First-principles data

| Formula | Case | Theory | Remark | Effective correlation energy U_eff [eV] |
|---|---|---|---|---|
| interstitial oxygen in amorphous InGaZnO4 | site whose relaxed q = 0 state is a peroxy group, bonds in Å: first O to Ga 1.94 and In 2.21, second O to In 2.10 and Zn 2.17 | DFT-HSE06 | a learned potential made the glass; not checked against measurements, and a related check on crystals missed; a single hole may be bound too weakly; one site in one model | -0.66 |
| O2 as a molecular interstitial in an amorphous oxide with cation composition In:Zn = 1:5 | at a site beside a void where it rests at charge 0 as a triplet O2 molecule, with O bonded to Zn at 2.27 Å, and O bonded to Zn at 2.34 Å, Zn at 2.50 Å | DD-PBE0 | a learned potential made the glass; not checked against measurements, and a related check on crystals missed; one site in one model | 1.03 |